Calculated properties

r2SCAN+rVV10 gives monoclinic Li<sub>2</sub>Si<sub>5</sub>O<sub>11</sub> (C2, No. 5) a volume of 13 Å³ per atom. r2SCAN meta-GGA gives Ta2NiH (Cc) a net magnetic moment of 0.0 μB per atom. r2SCAN meta-GGA gives alpha-beryllium hydride (Ibam, No. 72) a shear modulus of 26 GPa and a Young's modulus of 60 GPa. PBEsol, from the optical spectrum predicts that Pd3Sn2Se2 (R-3m) (wavelength: 633, thickness: 10) has a plasma energy of the free electrons of 3.02 eV. r2SCAN meta-GGA predicts that monoclinic rubidium dititanate (C2/m, No. 12) (remark: without LO-TO splitting) has a highest zone-center phonon frequency of 896 cm⁻¹. r2SCAN meta-GGA gives tetragonal ScNaK<sub>2</sub>F<sub>6</sub> (I4/m, No. 87) a net magnetic moment of 0.0 μB per atom. PBEsol, at 300 K with vibrations predicts that rhombohedral Ti<sub>3</sub>MgN<sub>4</sub> (R-3m, No. 166) has a volume at 300 K with vibrations by PBEsol of 9.59 Å³ per atom. HSE06 hybrid DFT gives monoclinic GaBrCl (C2/m, No. 12) a calculated least direct gap of 4.04 eV. r2SCAN meta-GGA gives LiY2Pb6 (Fm-3m) a net magnetic moment of 0.0 μB per atom. r2SCAN+rVV10 gives CsRbHfO3 (Cmcm) a volume of 21 Å³ per atom. r2SCAN meta-GGA predicts that monoclinic SnN<sub>2</sub>H<sub>6</sub>Br<sub>2</sub> (C2, No. 5) has a formation energy of -0.5 eV per atom. r2SCAN meta-GGA predicts that rhombohedral V<sub>3</sub>Fe<sub>3</sub>AsTe<sub>3</sub> (R3m, No. 160) has a volume of 19 Å³ per atom.